Computed values

## monoclinic HfO2 [P21/c], C_O–H_i, charge 0, spin 1/2, on the O site with 3 Hf at a mean 2.08 Å, about C1 symmetry, nucleus: O with 4 Hf at 2.12 to 2.25 Å, 2.62 Å from the atom with the most spin
r2SCAN on HSE06 geometries results
remark: this charge is never the stable one; in a test radical the isotropic part was over 25% off the all-electron value
¹⁷O isotropic hyperfine coupling constant: -8.43 MHz
anisotropic ¹⁷O hyperfine coupling constant b (A∥ = a + 2b): -4.02 MHz

## wurtzite ZnO [P63mc], Si on Zn's site next to a vacancy of Zn, charge +2, spin 1, about Cs symmetry, nucleus: O with 3 Zn at 2.00 to 2.01 Å, with the most spin, mean of 2 alike
DFT-HSE06 results
¹⁷O isotropic hyperfine coupling constant: -26.9 MHz
anisotropic ¹⁷O hyperfine coupling constant b (A∥ = a + 2b): -62.9 MHz
nuclear quadrupole coupling constant of ¹⁷O: -13.4 MHz
nuclear quadrupole coupling asymmetry η: 0.01
∫(ρ↑ − ρ↓) dV over the atom's Voronoi cell: 0.862 electrons
N_s↑ − N_s↓ in the atom's PAW sphere: 0.013 electrons

## corundum (Al2O3), Ge_Al, charge -2, spin 1/2, about C3 symmetry, nucleus: O with 4 Al at 1.87 to 1.99 Å, 2.86 Å from the atom with the most spin, mean of 3 alike
PBEsol on HSE06 geometries results
remark: this charge is never the stable one
¹⁷O isotropic hyperfine coupling constant: -63.5 MHz
anisotropic ¹⁷O hyperfine coupling constant b (A∥ = a + 2b): -5.25 MHz
nuclear quadrupole coupling constant of ¹⁷O: 2.24 MHz
∫(ρ↑ − ρ↓) dV over the atom's Voronoi cell: 0.054 electrons

## sinoite (N2OSi2), O_N–H_i, charge +1, spin 1/2, about C1 symmetry, nucleus: O with 2 Si at 1.60 to 1.65 Å, 2.34 Å from the atom with the most spin
DD-PBE0 on HSE06 geometries results
remark: this charge is never the stable one
¹⁷O isotropic hyperfine coupling constant: -26.7 MHz
anisotropic ¹⁷O hyperfine coupling constant b (A∥ = a + 2b): -5.16 MHz
nuclear quadrupole coupling constant of ¹⁷O: -5.52 MHz
∫(ρ↑ − ρ↓) dV over the atom's Voronoi cell: 0.029 electrons

## quartz (O2Si) [P3221], P_Si–H_i, charge +1, spin 1/2, about C1 symmetry, nucleus: O with 2 Si at 1.62 Å, 3.22 Å from the atom with the most spin
DD-PBE0 on HSE06 geometries results
remark: this charge is never the stable one
¹⁷O isotropic hyperfine coupling constant: -8.11 MHz
anisotropic ¹⁷O hyperfine coupling constant b (A∥ = a + 2b): -1.75 MHz
nuclear quadrupole coupling constant of ¹⁷O: -5.36 MHz
∫(ρ↑ − ρ↓) dV over the atom's Voronoi cell: 0.016 electrons

## GaInO4Zn [P2/m], Al_Ga–V_Ga, Ga and Zn ordered in rows, charge -2, spin 1/2, about Cs symmetry, nucleus: O with 1 Al at 1.83 Å and 2 Zn at 2.08 Å, with the most spin
r2SCAN on HSE06 geometries results
remark: in a test radical the isotropic part was over 25% off the all-electron value
¹⁷O isotropic hyperfine coupling constant: -90.7 MHz
anisotropic ¹⁷O hyperfine coupling constant b (A∥ = a + 2b): -102 MHz

## ordered Hf0.5Zr0.5O2 [Pc], La_Zr, polar orthorhombic phase, Hf and Zr in alternate (001) planes, charge +1, spin 1, about C1 symmetry, nucleus: O with 1 Zr at 2.02 Å, 1 Hf at 2.13 Å, 1 O at 2.31 Å and 1 La at 2.51 Å, 2.31 Å from the atom with the most spin
DD-PBE0 on HSE06 geometries results
remark: a lower, rearranged state exists; the defect's images may have set the spin's place
¹⁷O isotropic hyperfine coupling constant: -20.2 MHz
anisotropic ¹⁷O hyperfine coupling constant b (A∥ = a + 2b): -28.7 MHz
nuclear quadrupole coupling constant of ¹⁷O: -5.80 MHz
∫(ρ↑ − ρ↓) dV over the atom's Voronoi cell: 0.356 electrons

## rutile O2Ti [P42/mnm], V_O–V_Ti, charge -1, spin 1/2, about C1 symmetry, nucleus: O with 2 Ti at 1.75 to 1.86 Å, 2.77 Å from the atom with the most spin
r2SCAN on HSE06 geometries results
remark: this charge is never the stable one; in a test radical the isotropic part was over 25% off the all-electron value
¹⁷O isotropic hyperfine coupling constant: -6.15 MHz
anisotropic ¹⁷O hyperfine coupling constant b (A∥ = a + 2b): -4.52 MHz